compound  space group  case  functional  remark  result  expt.
Hf₂Ni₃  Cmce, no. 64  -  r²SCAN+rVV10  -  average volume per atom 14.7 Å³/atom  -
Ge₆Ir₇Mn₄  Im3̄m, no. 229  Mg(Mn), substituted fraction x = 1/8  DFT-HSE06  not the ground state; doubtful: it includes the strain energy of another functional's geometry  substitution energy E_sub -0.30 eV  -
AlN  F-43m  Sb substituting for Al, 1 in 27  DFT-r2SCAN  -  substitution energy E_sub 8.01 eV  -
As₃CsMg₄  P4/mmm, no. 123  S(As) (8-fold site), substituted fraction x = 1/12  DFT-HSE06  doubtful  net μ_spin per cell 0.000 μB; maximum site-projected spin moment 0.000 μB  -
Co₃Cu₂Y  P6/mmm, no. 191  v(Cu)⁰, 36-atom simulation cell, with respect to the elemental phases  BEEF-vdW  doubtful: it includes the strain energy of another functional's geometry  formation energy 0.90 eV  -
(101)-oriented Ga₄ScV₂ surface  I4/mmm, no. 139  8.0 Å thick  r²SCAN+D3(BJ)-ATM  -  density of states within about 0.2 eV of the Fermi energy 0.847 states/eV per atom  -
S₃Zr  P2₁/m, no. 11  -  r²SCAN+D3(BJ)  -  calculated width of the largest electronic gap close to E_F 1.495 eV; calculated energy gap between occupied and unoccupied states 1.495 eV  optical gap 2.08 eV (ZrSe3 type, single crystal, indirect exciton gap, E perpendicular to b, optical absorption)
BrCrSe  P3m1, no. 156  v(Cr)⁰, 27-atom simulation cell, with respect to the elemental phases  DFT-HSE06  doubtful: it includes the strain energy of another functional's geometry  formation energy 4.19 eV  -